DFT results

Within r²SCAN, La₄Al₆O₁₅ (C2/c) is found to have a strain ε of the best simple epitaxial fit to 4H-SiC(0001) of 23.2 %.